DFT results

According to r2SCAN+rVV10, a slab model of the tetragonal Hf0.5Zr0.5O2 (112) surface (P42/nmc, free-standing, 8 cation layers) (indexed on a 3.6 × 3.6 × 5.2 Å cell, Hf and Zr in alternate planes, with 3 NH3 taken up on each face per 37 Å² cell) (remark: not checked against measurements; it may have no barrier to the lower form; only metastable) has a spacing between cation layers 1 and 2 (counted from the surface, mean of both faces) of 1.535 Å, a spacing between cation layers 2 and 3 (counted from the surface, mean of both faces) of 1.973 Å, a spacing between cation layers 3 and 4 (counted from the surface, mean of both faces) of 1.758 Å and a spacing between cation layers 4 and 5 (counted from the surface, mean of both faces) of 1.848 Å.
According to r2SCAN+rVV10, an O atom (in C2HO3Ru; bonded to H and Ru; accepting an H bond from O) of the adsorbed product of the step O-Ru(C5H5)(CO)2* + H2O → O-Ru(OH)(CO)2* + CpH (earlier: RuCpEt(CO)2 binds at O-H and loses Et as C2H6) on α-cristobalite SiO2(101) with 4.9 single silanols per nm² (coverage 0.61 per nm²) (remark: the product may have lower forms) has a bond length O-H of 0.96 Å, a bond length O-Ru of 2.04 Å, a hydrogen-bond length from H to its acceptor (accepted from O) of 1.50 Å and a height above the adsorbate-free surface's top heavy atom of 1.4 Å.
At the r2SCAN+rVV10 level, a surface Ir atom (bonded to 9 Ir, and to Zn of the adsorbate; level with the adsorbate-free surface's top heavy atom; one of 3 alike) beside reacted ZnEt2 (split into C2H5Zn (on Ir) and C2H5 (on Ir)) on adsorbate-free Ir (111) facet (coverage 0.98 per nm²) (remark: other products may be lower) shows a shortest bond length Ir-Ir of 2.69 Å, a longest bond length Ir-Ir of 2.75 Å and a bond length Ir-Zn (to the adsorbate) of 2.58 Å.
At the harmonic transition-state theory on r2SCAN+rVV10//rev-vdW-DF2 level, the reaction MoCl5* + AlH2* → MoCl4* + AlH2Cl* on Mo(110) (remark: the same calculation in rev-vdW-DF2 missed its lab check on barriers; only an estimate, as no saddle converged) shows a log10 of the forward rate constant in s⁻¹ (200 °C, per site at unit coverages) of 8.4, a log10 of the forward rate constant in s⁻¹ (300 °C, per site at unit coverages) of 9.1, a log10 of the forward rate constant in s⁻¹ (400 °C, per site at unit coverages) of 9.6 and a log10 of the backward rate constant in s⁻¹ (300 °C, per site at unit coverages) of -0.5.
According to r2SCAN+rVV10, NH3 adsorbate on chlorinated P2_1/c HfO2(-111), 2.3 terminal and 6.9 bridging Cl nm⁻² (coverage 0.76 per nm², intact) has a net Bader charge on the adsorbate of 0.10 e and a vacuum level shift on adsorption of -0.55 eV.
According to ωB97M-V/SMD//B3LYP-D4 with 12 explicit outer waters and a learned potential's vibrations, the aqueous conversion of [Zr(C2H4NO2)2(OH)2(H2O)2] (dodecahedral, singlet, ligand bound by 2 amine N and 2 carboxyl O) to [Zr(C2H4NO2)(C2H5NO2)(OH)3(H2O)] (octahedral, singlet, ligand bound by 2 carboxyl O, protonated at amine N) (balanced by liquid water; ligand, in any protonation state: glycinate) (remark: not checked against measurements; unsure by about 10 kJ/mol) has a standard Gibbs energy change at 25 °C of 29.0 kJ/mol.
According to PBEsol on r2SCAN+rVV10 geometries, a substrate-free ZrO2 film with a thickness of 6 cation layers, cut parallel to the (001) plane of the polar Pca21 crystal (polar axis c, with 2 × (OH⁻ added on the positive face and H⁺ added on the negative face) per 27 Å² cell, faces named by its polarization as cut) (remark: not checked against measurements; the film left that phase as it relaxed, and what it became depends on the search; sensitive to the arrangement of H) has a vacuum level at the polarization's positive face minus that at its negative face of 0.00 eV.
According to HSE06 on r2SCAN geometries, an O atom (bonded to 1 In, 1 Ga and 1 Zn; 2.71 Å from the defect) at an O vacancy (charge +2; the missing O was bonded to 1 In, 1 Ga and 1 Zn; nearest metals Zn at 2.3 Å, In at 3.3 Å, Ga at 3.3 Å and In at 3.6 Å) in low-density a-InGaZnO4 (ρ = 4.75 g/cm³) (remark: such values missed their lab check; a learned potential made the glass) has a quadrupole coupling C_Q of ¹⁷O of 5.16 MHz.
At the r2SCAN+rVV10//rev-vdW-DF2 level, SiH3N(C(CH3)(NCH3))(CH3) adsorbed on Ru/Si-terminated CsCl-type RuSi(110) (remark: the same calculation in rev-vdW-DF2 missed its lab check on binding energies; some starts fell apart, so it may be short-lived) shows a harmonic free energy of adsorption at 10 Pa (200 °C) of -0.97 eV, a harmonic free energy of adsorption at 10 Pa (300 °C) of -0.66 eV and a harmonic free energy of adsorption at 10 Pa (400 °C) of -0.34 eV.
According to harmonic transition-state theory on RPBE//rev-vdW-DF2, the reaction 2 NH2* → NH3* + NH* on N/Ti-terminated TiN(100) (remark: a lower minimum than the products' lies just after the saddle) has a log10 of the backward rate constant in s⁻¹ (300 °C, per site at unit coverages) of 12.7.
At the ωB97M-V//ωB97X-D3(BJ) level, the gas-phase dissociative electron attachment e⁻ + AlCpH → AlH⁻ + Cp (remark: not checked against measurements) shows a thermochemical threshold energy at 0 K of 1.97 eV.
According to PW6B95-D3(BJ)//ωB97X-D3(BJ), the reactant complex of the gas-phase ligand exchange Pt(MeCp)(CH3)3 + AlH3 → PtH(CH3)3 + AlH2(MeCp) (singlet) (remark: not checked against measurements) has an enthalpy at 298 K relative to the separated reactants of -39.3 kJ/mol.
At the HSE06-D3(BJ)//r2SCAN+rVV10 level, the reaction NiBr2* → Ni vacancy + NiBr2(g) at a top Ni atom (originally bonded to 5 Cl) on NiCl2(10-14) slab (1.44 nm² cell) (remark: not checked against measurements) shows a desorption energy of the etch product of 3.35 eV.
According to r2SCAN, fluorine interstitial defect in a-In-Ga-O, In/Ga = 1/5 (charge -1, as a fluoride ion, with F bonded to Ga at 1.95 Å, In at 2.28 Å) (remark: a learned potential made the glass) has a highest harmonic wavenumber of the defect's atoms, with the host held of 400 cm-1 and a Bader charge of that F of -0.81 e.
According to LAK, CsTe2O6 in Fd-3m (r2SCAN structure) (remark: its Fermi surface is small, so slight doping could change this greatly) has a mean Fermi velocity of 6.37 ×10⁵ m/s.
According to rev-vdW-DF2, the reaction Co(cyclo[CCHCHCHCH])(CO)2* → Co(CO)2* + cyclo[CCHCHCHCH]* on Co/Si-terminated CoSi(100) (remark: this method puts whole depositions too far uphill) has a reaction energy (each species adsorbed separately) of 0.09 eV.
At the DD-r2SCAN level, a substitutional C impurity at the O site in beta-Ga2O3 (on the O site with 3 Ga neighbours at a mean 1.91 Å, net spin 0 μB at charge +4 and 1 μB at charge +3, in a metastable form at charge +4) (remark: it has rearranged away from the named sites; one charge is never the lowest (negative U); an unsure charge correction; from an extrapolated curve; such barriers missed their lab check, and real ones can be far lower) shows a classical capture barrier from the configuration-coordinate curves (electron capture at charge +4) of 0.23 eV.
According to HSE06 on r2SCAN geometries, an H atom (neighbours Zn at 1.82 Å (which has 3 O), Zn at 1.98 Å (4 O); nearest O at 2.49 and 2.70 Å) with the most spin in its sphere at an O vacancy holding two H (charge +1; as two H on metals; the missing O was bonded to 1 In and 3 Zn; nearest metals Zn at 2.0 Å, Zn at 2.1 Å, In at 2.2 Å, Zn at 2.8 Å and Zn at 3.3 Å) in amorphous mixed oxide of indium, gallium and zinc in the atomic proportions 3:1:1 (remark: a learned potential made the glass; the structure isn't a minimum in HSE06; this form is never the stable one in HSE06) has a net s spin on the atom (in its PAW sphere) of 0.205 electrons.
At the r2SCAN level, antipolar orthorhombic (Pbca) HfO2 co-doped with 3.12 cat.% La and 3.12 cat.% Nb (stress-free, one quasi-random Hf30LaNbO64 cell) (remark: not checked against measurements) shows a shortest edge of the pseudocubic cell of 5.025 Å, a middle edge of the pseudocubic cell of 5.080 Å and a longest edge of the pseudocubic cell of 5.241 Å.
At the r2SCAN+rVV10//rev-vdW-DF2 level, the step in which adsorbed CH3NC(CH3)O and adsorbed O react to give adsorbed CH3C(O)NCH2 and adsorbed OH on Ru(10-15) (remark: the same calculation in rev-vdW-DF2 missed its lab check) shows an activation barrier from the separately adsorbed reactants of 1.72 eV.
At the r2SCAN level, oxygen interstitial at the Σ5 (310)[001] symmetric tilt GB in IrAl (CsCl structure type) (most stable interstitial site, one solute atom per 0.85 nm²) (remark: not checked against measurements) shows a segregation energy from an interstitial site in bulk IrAl (negative if bound) of -3.22 eV.
At the r2SCAN-D4/SMD//B3LYP-D4 level, the aqueous cleavage of the Ge-Ge bond of GeH2F-GeH3 (a cluster model of germanium) by HF (3 further explicit waters, etchant at 1 mol/L, associative path) (remark: this method missed its lab check; the change with temperature is unreliable; ωB97M-V's barriers for Ge and SiGe are far above those from measured etch rates) shows a log10 of the Eyring rate per bond in s⁻¹ (80 °C, 1 mol/L of etchant) of -7.5.
According to r2SCAN, a-SiO2/a-InGaZnO4 interface with a nearby oxygen vacancy (1.6 Å into the amorphous SiO2 from interface 1) (remark: one site in one model; one charge is only metastable; a nearby site is lower; a lower state of another sort isn't counted; the same calculation in HSE06 missed its lab check) has a transition level above valence band of amorphous InGaZnO4 (+2/+1) of 3.90 eV.
At the r2SCAN molecular dynamics level, one impact of a neutral 35 eV Ar atom on free sheet of graphene (incident along the normal, on a line that passes 1.10 Å from C at the top and 1.11 Å from C at the top, slab at 0 K, depths below the host's highest atom, negative above it) (remark: one trajectory, not a mean) shows a distance from the projectile to its nearest atom (at 1 fs) of 3.40 Å, a distance from the projectile to its nearest atom (at 6 fs) of 2.80 Å, a distance from the projectile to its nearest atom (at 11.1 fs) of 2.23 Å, a distance from the projectile to its nearest atom (at 16.7 fs) of 1.80 Å, a distance from the projectile to its nearest atom (at 19.5 fs) of 1.72 Å and a distance from the projectile to its nearest atom (at 27.1 fs) of 1.86 Å.
According to r2SCAN-D4/SMD//B3LYP-D4, the aqueous oxidation of the Ge-Si bond of GeHF2-SiH3 (a cluster model of SiGe) by peracetic acid (3 further explicit waters, etchant at 1 mol/L, multistep oxidation) (remark: this method missed its lab check; in ωB97M-V/SMD it lies below a neighboring minimum, so is no barrier from that side) has a Gibbs energy of the first transition state relative to the separated reactants (Si-O forms and H transfer, 25 °C) of 56.5 kJ/mol.
At the rev-vdW-DF2 level, the reaction SiBrI* → SiBr* + I* on Si-terminated Mo3Si(110) shows a Si-I distance in the transition state (breaking bond) of 3.00 Å, a magnitude of the transition state's imaginary frequency (rigid slab) of 112 cm-1, a net Bader charge on the adsorbate in the transition state of -0.39 e and a zero-point correction to the forward barrier of -0.01 eV.
At the PBEsol ΔSCF on HSE06 geometries level, a Si atom (bonded to 1 H at 1.50 Å, 1 N at 1.75 Å and 2 Si at 2.33 to 2.35 Å; bonded to the added H; 1.3 Å into the Si from the interface) at a regular Si-Si bond with added 2 H (charge 0; 1.3 Å into the Si from the interface) in a stack of nitrided SiO2 on (001) silicon (remark: atoms' shifts narrowly missed their lab check; one small model of the interface; the frozen core made Si's shifts 12% too large in test molecules) shows a core-level Si 2p binding-energy shift (relative to the mean line inside the Si without the defect) of 0.69 eV, an initial-state part of the Si 2p shift (relative to the mean line inside the Si without the defect) of 0.26 eV and a final-state (screening) part of the Si 2p shift (relative to the mean line inside the Si without the defect) of 0.43 eV.
According to scalar-relativistic MP2, an isolated pair of neutral K and La atoms (lowest electronic state found, head-on collision, by centre-of-mass energy) (remark: not checked against measurements; less sure, as one determinant describes the pair poorly) has a distance of closest approach (at 3000 eV) of 0.4168 Å.
At the TASK on r2SCAN geometries level, C2/m β-Ga2O3 with 4.17% Hf-for-Ga substitution (1.6×10²¹ dopants per cm³) (periodic array of neutral dopants, site beside 6 O, at the undoped r2SCAN lattice, site symmetry m, no spin-orbit coupling) (remark: not checked against measurements) shows a shift of the valence band edge on doping (aligned at the host's cores) of -0.071 eV, a spectral weight kept by the valence band edge of 94 %, a share of the valence band edge on Hf of 0.0 %, a shift of the conduction band edge on doping (aligned at the host's cores) of 0.004 eV, a spectral weight kept by the conduction band edge of 97 % and a share of the conduction band edge on Hf of 0.9 %.
At the RPBE level, Mo self-diffusion along the coincidence interface of Mo(110) with Ti-terminated TiN(111) (matched at 14:13 surface cells, rotated by 0.8°, TiN strained by 0.2% and -2.7%) (remark: the same calculation in r2SCAN missed its lab check; an idealized interface) shows an activation energy including any defect formation (along [-111]) of 3.49 eV, an activation energy including any defect formation (along [1-12]) of 3.49 eV and an activation energy in the easiest direction minus the bulk's of -0.47 eV.
According to r2SCAN+rVV10, Si(nPr)Cl3 adsorbed on 4H-SiC(0001), with one OH on each top Si atom (coverage 1.02 per nm², intact) (remark: not checked against measurements; an idealized termination) has an adsorption energy (negative if bound) of -0.55 eV.
At the RPBE + transition-state theory with r2SCAN vibrations level, TiSi in Pnma (stoichiometric crystal) (remark: the same calculation in r2SCAN missed its lab check on diffusion in compounds; leaves out a mechanism that could be faster; a lower path may exist) shows a Arrhenius activation energy at 300 °C of the net-transport (not tracer) diffusivity of whole formula units (along c) of 5.33 eV, a log10 of the net-transport (not tracer) diffusivity of whole formula units in cm²/s at 100 °C (along c) of -70.3, a log10 of the net-transport (not tracer) diffusivity of whole formula units in cm²/s at 300 °C (along c) of -45.2 and a log10 of the net-transport (not tracer) diffusivity of whole formula units in cm²/s at 400 °C (along c) of -38.3.